First-principles data

* Cs2La2GeTe2 [R-3m]: vdW-DF-cx ΔHf -1.04 eV atom⁻¹
* Hg2CdTe3 [Cc]: r2SCAN+rVV10 rigidity modulus 13 GPa, E 36 GPa
* Ba2Ac3O2N2H [I4/mmm]: r2SCAN+rVV10 magnetic moment 0.00 μB per atom
* La2MgSi2 [Cmmm]: r2SCAN rigidity modulus 41 GPa, E 99 GPa
* (0 0 1) Sc17RuTaMo2O36 surface [P1]: r2SCAN surface energy per unit area 0.84 J m⁻²
* Zn3WN4 [Pmn2_1]: HSE06 computed minimum vertical gap between the valence and conduction bands 4.08 eV
* barium stannate [P6_3/mmc]: r2SCAN ΔHf -2.39 eV atom⁻¹
* Hf8C3N2 [C2/m]: r2SCAN atomic volume 14.8 Å³ per atom